1. U3O8 (space group Cmcm): DFT (PBEsol) maximum local spin moment 0.636 μB, relative energy vs. the Cmmm polymorph 5.48 meV/atom
2. Ho2CN2O2 (space group P-3m1): DFT (PBEsol) net magnetic moment μ 1.1 μ_B/atom
3. AgAu3Hg4S4 (space group P-1), +3% biaxial strain in the (100) plane: HSE06 hybrid DFT calculated VBM–CBM gap 1.9 eV
4. Ba2SnO2S2 (space group P21/m): DFT (PBEsol) E_form -1.9 eV per atom